lead metastannate (I4/mcm, #140) ((001) biaxial strain, ε = +0.75%) was studied in rMS-RPBEl, where its energy relative to the unstrained cell equals 0.857 meV/atom and its mean in-plane stress, positive in tension equals 1.792 GPa.

Within r2SCAN, zinc tungstate (P2/c, #13) ((010) biaxial strain, ε = -1%) is found to have an energy relative to the unstrained cell of 1.853 meV/atom and a mean in-plane stress, positive in tension of -2.724 GPa.

CuC2N3 (Pnma) (+2% biaxial strain in the (001) plane, other dimensions held) was studied in PBEsol, where its energy relative to the unstrained cell equals -0.121 meV/atom and its mean in-plane stress, positive in tension equals 0.248 GPa.

Within PET-MAD-S 1.6+D3(BJ) (machine-learned potential), MgHg3Se3Te (P3m1, #156) ((11-20) biaxial strain, ε = -3%) is found to have an energy relative to the unstrained cell of 9.241 meV/atom and a mean in-plane stress, positive in tension of -1.605 GPa.

Sr4PdAu3 (Pmm2) (+1.5% uniaxial strain along [001], other dimensions held) was studied in MACE-MPA-0 (machine-learned potential), where its energy relative to the unstrained cell equals 1.150 meV/atom and its uniaxial stress, positive in tension equals 0.807 GPa.

Within PBEsol, chromium(II) sulfide (P63/mmc, #194) ((0001) biaxial strain, ε = +1.2%) is found to have an energy relative to the unstrained cell of 1.777 meV/atom and a mean in-plane stress, positive in tension of 1.915 GPa.

Ba2Mg2Sb3 (C2/m, #12) (+1% strain along [001], no Poisson relaxation) was studied in PBEsol, where its energy relative to the unstrained cell equals 0.712 meV/atom and its uniaxial stress, positive in tension equals 0.713 GPa.

Within PET-OMat-S (machine-learned potential), Rh4CuAl5 (P4/mmm) (+1.2% biaxial strain in the (001) plane) is found to have an energy relative to the unstrained cell of 2.459 meV/atom and a mean in-plane stress, positive in tension of 2.358 GPa.

Within r2SCAN, alpha-AgGaO2 (R-3m) (+1.6% uniaxial strain along [0001], other dimensions held) is found to have an energy relative to the unstrained cell of 3.981 meV/atom and a uniaxial stress, positive in tension of 6.742 GPa.

Within rVV10, TaNbI6Br2 (C2) (-0.75% uniaxial strain along [010]) is found to have an energy relative to the unstrained cell of 0.389 meV/atom and a uniaxial stress, positive in tension of -0.486 GPa.

Within MACE-MPA-0 (machine-learned potential), Eu3SnZnTe5 (R3m, #160) ((0001) biaxial strain, ε = +1.5%) is found to have an energy relative to the unstrained cell of 2.530 meV/atom and a mean in-plane stress, positive in tension of 0.819 GPa.

AlBN2 (P3m1, #156) ((0001) biaxial strain, ε = +0.75%) was studied in LDA, where its energy relative to the unstrained cell equals 1.626 meV/atom and its mean in-plane stress, positive in tension equals 4.287 GPa.